Crystal & Case & Method & Remark & Result \\
\hline
Si(001)-(2×1), bare except at the reaction site & reaction AsH2* → AsH* + H* (decomposition of an adsorbed fragment; the group's H moves to a surface Si atom that is bonded to its site, and its As atom bonds to a surface Si atom that is bonded to its site) at neighbouring atoms of two dimers in one row (Si-AsH2 and Si-H), lateral cell area of 2.36 nm² & transition-state theory on rev-vdW-DF2//r2SCAN+rVV10 & r2SCAN+rVV10 missed its lab check on barriers; a state with two lone dangling bonds may have a lower, spin-polarized form; the reference surface isn't in its lowest form & log10[k(400 °C)/s⁻¹] 10.8; log10[k(600 °C)/s⁻¹] 11.2; log10[k(800 °C)/s⁻¹] 11.4; log10[k(1000 °C)/s⁻¹] 11.6 \\
Cl/α-cristobalite SiO$_2$(101) at a coverage of 4.9 nm⁻² & etch step (*O)3SiCl + HF(g) + NH3(g) → (*O)3SiF + HCl(g) + NH3(g) (HF replacing Cl, with NH3 as the proton's relay), 1.63 nm² slab model & transition-state theory on rev-vdW-DF2//r2SCAN+rVV10 & r2SCAN+rVV10 missed its lab check on barriers; the products lie above the transition state & log10 of the elementary-step rate constant in s⁻¹ from the adsorbed state at T = 25 °C 5.6; log10 of the elementary-step rate constant in s⁻¹ from the adsorbed state at T = 250 °C 7.7; log10 of the elementary-step rate constant in s⁻¹ from the adsorbed state at T = 600 °C 8.9 \\
otherwise H-terminated Si(001)-(2×1) with nonrebonded SB steps & reaction Cl* + H* → HCl(g) (recombinative desorption) at two neighbouring atoms of a step's edge (Ge-Cl and Ge-H), lateral cell area of 4.73 nm² & transition-state theory on HSE06-D3(BJ)//r2SCAN+rVV10 with a CCSD(T) cluster correction & r2SCAN+rVV10 missed its lab check on barriers; a spin crossing wasn't calculated; a state with two lone dangling bonds may have a lower, spin-polarized form; the products lie above the transition state; the saddle may be that of another motion & log10[k(400 °C)/s⁻¹] -3.1; log10[k(600 °C)/s⁻¹] 0.9; log10[k(800 °C)/s⁻¹] 3.4; log10[k(1000 °C)/s⁻¹] 5.1 \\
hydroxylated β-Ga$_2$O$_3$(010) with 5.8 terminal and 5.8 bridging OH/nm² & reaction O-H* + AlMe2(OiPr) → O-AlMe(OiPr)* + CH4 (first ligand exchange), lateral cell area of 1.37 nm² & transition-state theory on RPBE//r2SCAN+rVV10 & r2SCAN+rVV10 missed its lab check on barriers & log10 k$_{ads}$→TS (k in s⁻¹) at 100 °C 4.3; log10 k$_{ads}$→TS (k in s⁻¹) at 200 °C 5.9; log10 k$_{ads}$→TS (k in s⁻¹) at 300 °C 6.9; log10 k$_{ads}$→TS (k in s⁻¹) at 400 °C 7.7 \\
Nb(110) with a terrace Br density of 0.8 per nm² & etch step *NbBr3 + *Br → NbBr4(g) (the Nb is an adatom, and takes Br from the terrace), A = 1.23 nm² per surface cell & transition-state theory on rev-vdW-DF2//r2SCAN+rVV10 & not checked against measurements; the products lie above the transition state; the saddle may be that of another motion & lg(k/s⁻¹) for passage over the barrier at 25 °C 4.3; lg(k/s⁻¹) for passage over the barrier at 250 °C 7.7; lg(k/s⁻¹) for passage over the barrier at 600 °C 9.5 \\
α-AlF$_3$(01$\bar{1}$2) carrying one AlF$_3$ adspecies & ligand transfer F* + AlCl(CH3)2 → Cl* + AlF(CH3)2, which hands Cl to the added Al atom (originally bonded to 5 F), A = 1.92 nm² per surface cell & transition-state theory on rev-vdW-DF2//r2SCAN+rVV10 & r2SCAN+rVV10 missed its lab check on barriers; a higher saddle may lie on the way; a more strongly bound state lies off this path; the barrier may be largely the molecule's release from another site; the products lie above the transition state & log10 k$_{ads}$→TS (s⁻¹) at 150 °C, adsorbed state as reactant -5.4; log10 k$_{ads}$→TS (s⁻¹) at 250 °C, adsorbed state as reactant -1.7; log10 k$_{ads}$→TS (s⁻¹) at 350 °C, adsorbed state as reactant 0.9 \\
(0001)-oriented α-Al$_2$O$_3$ with a hydroxylated surface, 15.3 bridge-bonded OH per nm² & reaction O-H* + O-AlMeCl* → (O)2AlCl* + CH4 (later ligand exchange; following O-H* + AlMe2Cl → O-AlMeCl* + CH4; the grafted Al is bonded to one O and two OH of the surface), lateral cell area of 1.37 nm² & transition-state theory on rev-vdW-DF2//r2SCAN+rVV10 & r2SCAN+rVV10 missed its lab check on barriers & log10[k(100 °C)/s⁻¹] 6.7; log10[k(200 °C)/s⁻¹] 8.0; log10[k(300 °C)/s⁻¹] 8.8; log10[k(400 °C)/s⁻¹] 9.4 \\
bare TiN(100) surface & reaction MoCl5 → MoCl4* + Cl* (dissociative adsorption), lateral cell area of 1.16 nm² & transition-state theory on RPBE//r2SCAN+rVV10 & r2SCAN+rVV10 missed its lab check on barriers; its electronic state is in doubt & log10 k$_{ads}$→TS (k in s⁻¹) at 100 °C 0.9; log10 k$_{ads}$→TS (k in s⁻¹) at 200 °C 3.4; log10 k$_{ads}$→TS (k in s⁻¹) at 300 °C 5.1; log10 k$_{ads}$→TS (k in s⁻¹) at 400 °C 6.2 \\
clean (11$\bar{2}$0) surface of GaN & reaction Sc (adatom) + Ga (top layer) → Sc (top layer) + Ga (adatom) (an adatom's exchange into the top layer), lateral cell area of 1.14 nm² & transition-state theory on r2SCAN+rVV10 & not checked against measurements & log10 of the rate constant in s⁻¹ from an intermediate at 700 °C 11.5; log10 of the rate constant in s⁻¹ from an intermediate at 900 °C 11.7; log10 of the rate constant in s⁻¹ from an intermediate at 1100 °C 11.8 \\
bare Ru(0001) surface & reaction Ru(dmbd)(CO)3 → Ru(dmbd)(CO)2* + CO* (dissociative adsorption; dmbd = 2,3-dimethylbutadiene), lateral cell area of 1.01 nm² & transition-state theory on r2SCAN+rVV10 & this method missed its lab check on barriers; a lower path may exist & log10 k$_{ads}$→TS (k in s⁻¹) at 100 °C 11.5; log10 k$_{ads}$→TS (k in s⁻¹) at 200 °C 11.8; log10 k$_{ads}$→TS (k in s⁻¹) at 300 °C 12.0; log10 k$_{ads}$→TS (k in s⁻¹) at 400 °C 12.2 \\
otherwise H-covered 4H-SiC(000-1) & reaction NH2* → NH* + H* (decomposition of an adsorbed fragment; the group's H moves to a surface C atom that is two bonds from its site) at two neighbouring top atoms (C-NH2 and bare C), 0.98 nm² cell & transition-state theory on r2SCAN+rVV10 & this method missed its lab check on barriers & log10[k(1100 °C)/s⁻¹] 9.0; log10[k(1350 °C)/s⁻¹] 9.7; log10[k(1600 °C)/s⁻¹] 10.1 \\
Ge(001)-(2×1), bare except at the reaction site & reaction GeH2* → Ge* + H2(g) (elimination from an adsorbed fragment; the group's H leaves with one of its own H atoms) bridging neighbouring atoms of two dimers in one row (Ge and Ge), lateral cell area of 2.56 nm² & transition-state theory on RPBE//r2SCAN+rVV10 & not checked against measurements; a higher saddle may lie on the way; other bonds change too; the surface rearranged as it relaxed & log10[k(300 °C)/s⁻¹] 3.1; log10[k(400 °C)/s⁻¹] 4.7; log10[k(500 °C)/s⁻¹] 5.8 \\
H-covered diamond(001)-2×1 & reaction H* + H* → H2(g) (recombinative desorption) at the two atoms of one dimer (C-H and C-H), lateral cell area of 1.01 nm² & transition-state theory on ωB97M-V//r2SCAN+rVV10 & r2SCAN+rVV10 missed its lab check on barriers; a spin crossing wasn't calculated; its electronic state is in doubt; the saddle may be that of another motion & log10[k(700 °C)/s⁻¹] -8.9; log10[k(900 °C)/s⁻¹] -4.7; log10[k(1100 °C)/s⁻¹] -1.8 \\
LaF$_3$(0001) slab & ligand transfer F* + BCl3 → Cl* + BFCl2, which hands Cl to a top La atom (originally bonded to 9 F), A = 1.33 nm² per surface cell & transition-state theory on ωB97M-V//r2SCAN+rVV10 & r2SCAN+rVV10 missed its lab check on barriers; the products lie above the transition state & log10 k$_{ads}$→TS (s⁻¹) at 150 °C, adsorbed state as reactant 7.3; log10 k$_{ads}$→TS (s⁻¹) at 250 °C, adsorbed state as reactant 8.3; log10 k$_{ads}$→TS (s⁻¹) at 350 °C, adsorbed state as reactant 9.0 \\
ZnF$_2$(110) slab & ligand transfer F* + Si(CH3)4 → CH3* + SiF(CH3)3, which hands CH3 to a top Zn atom (originally bonded to 5 F), A = 1.65 nm² per surface cell & transition-state theory on ωB97M-V//r2SCAN+rVV10 & r2SCAN+rVV10 missed its lab check on barriers & log10 k$_{ads}$→TS (s⁻¹) at 150 °C, adsorbed state as reactant -7.6; log10 k$_{ads}$→TS (s⁻¹) at 250 °C, adsorbed state as reactant -3.7; log10 k$_{ads}$→TS (s⁻¹) at 350 °C, adsorbed state as reactant -1.0 \\
bare HfO$_2$($\bar{1}$11) slab of the monoclinic polymorph & reaction ZrCl4 → ZrCl3* + Cl* (dissociative adsorption), lateral cell area of 1.31 nm² & transition-state theory on ωB97M-V//r2SCAN+rVV10 & r2SCAN+rVV10 missed its lab check on barriers & log10 k$_{ads}$→TS (k in s⁻¹) at 100 °C 6.5; log10 k$_{ads}$→TS (k in s⁻¹) at 200 °C 7.8; log10 k$_{ads}$→TS (k in s⁻¹) at 300 °C 8.7; log10 k$_{ads}$→TS (k in s⁻¹) at 400 °C 9.3 \\
NiAl(110) with a terrace Cl coverage of 1.1 nm⁻² & etch step *AlCl + *Cl → AlCl2(g) (the Al is an adatom, and takes Cl from the terrace), A = 0.92 nm² per surface cell & transition-state theory on rev-vdW-DF2//r2SCAN+rVV10 & not checked against measurements; a higher saddle may lie on the way; the products lie above the transition state & lg(k/s⁻¹) for passage over the barrier at 25 °C 11.7; lg(k/s⁻¹) for passage over the barrier at 250 °C 12.1; lg(k/s⁻¹) for passage over the barrier at 600 °C 12.3 \\
clean Si(001)-(2×1) surface, ε$_{xx}$ = ε$_{yy}$ = −3.0% & reaction Pb (adatom) + Si (top layer) → Pb (top layer) + Si (adatom) (an adatom's exchange into the top layer), lateral cell area of 2.22 nm² & transition-state theory on rev-vdW-DF2//r2SCAN+rVV10 & not checked against measurements; a structure isn't fully relaxed & log10[k(400 °C)/s⁻¹] 2.7; log10[k(600 °C)/s⁻¹] 5.1; log10[k(800 °C)/s⁻¹] 6.5; log10[k(1000 °C)/s⁻¹] 7.5 \\
AlN(10$\bar{1}$0) with all top-layer Al and N atoms singly terminated by NH$_2$ and H, respectively & etch step *Al + *NH2 + HF(g) + H2O(g) → *Al-F + H2O(g) + NH3(g) (HF turning NH2 into NH3, with H2O as the proton's relay), 0.93 nm² slab model & transition-state theory on HSE06-D3(BJ)//r2SCAN+rVV10 & not checked against measurements & log10 of the rate constant of crossing the barrier in s⁻¹ (from an intermediate, 25 °C) 5.2; log10 of the rate constant of crossing the barrier in s⁻¹ (from an intermediate, 250 °C) 8.5; log10 of the rate constant of crossing the barrier in s⁻¹ (from an intermediate, 600 °C) 10.2 \\
bare Rh(111) surface & reaction WCl5 → WCl4* + Cl* (dissociative adsorption), lateral cell area of 0.99 nm² & transition-state theory on r2SCAN+rVV10 & this method missed its lab check on barriers; r2SCAN+rVV10's magnetism here may be an artefact & log10 k$_{ads}$→TS (k in s⁻¹) at 100 °C 10.5; log10 k$_{ads}$→TS (k in s⁻¹) at 200 °C 11.0; log10 k$_{ads}$→TS (k in s⁻¹) at 300 °C 11.3; log10 k$_{ads}$→TS (k in s⁻¹) at 400 °C 11.5 \\
clean GaSb(110) & reaction P (adatom) + Sb (top layer) → P (top layer) + Sb (adatom) (an adatom's exchange into the top layer), 1.58 nm² cell & transition-state theory on rev-vdW-DF2//r2SCAN+rVV10 & not checked against measurements; a lower path may exist & log10[k(400 °C)/s⁻¹] 8.3; log10[k(550 °C)/s⁻¹] 9.1; log10[k(700 °C)/s⁻¹] 9.6 \\
fluorinated wurtzite ZnO(10-10), with 11.9 F per nm² & ligand transfer F* + AlCl2(CH3) → Cl* + AlFCl(CH3), which hands Cl to a top Zn atom (originally bonded to 4 F and 1 O), 1.34 nm² cell & transition-state theory on HSE06-D3(BJ)//r2SCAN+rVV10 & r2SCAN+rVV10 missed its lab check on barriers; a higher saddle may lie on the way; a lower path may exist; the products lie above the transition state; the surface is metastable, as it has a lower form & log10 k$_{ads}$→TS (s⁻¹) at 150 °C, adsorbed state as reactant 11.4; log10 k$_{ads}$→TS (s⁻¹) at 250 °C, adsorbed state as reactant 11.6; log10 k$_{ads}$→TS (s⁻¹) at 350 °C, adsorbed state as reactant 11.7 \\
Re(0001) with a terrace F density of 1.0 per nm² & etch step *ReF3 + *F → ReF4(g) (the Re is an adatom, and takes F from the terrace), A = 1.05 nm² per surface cell & transition-state theory on r2SCAN+rVV10 & not checked against measurements; a higher saddle may lie on the way; the products lie above the transition state & lg(k/s⁻¹) for passage over the barrier at 25 °C -2.3; lg(k/s⁻¹) for passage over the barrier at 250 °C 4.2; lg(k/s⁻¹) for passage over the barrier at 600 °C 7.7 \\
H-covered Si(001)-2×1, strained by −1.5% in its plane & reaction Sn (second layer) + Si (top layer) → Sn (top layer) + Si (second layer) (direct exchange between the top two layers; the two bonded atoms swap places directly, with no adatom or vacancy to help), 2.29 nm² cell & transition-state theory on HSE06-D3(BJ)//r2SCAN+rVV10 & not checked against measurements & log10[k(400 °C)/s⁻¹] -9.6; log10[k(600 °C)/s⁻¹] -4.2; log10[k(800 °C)/s⁻¹] -0.8; log10[k(1000 °C)/s⁻¹] 1.5 \\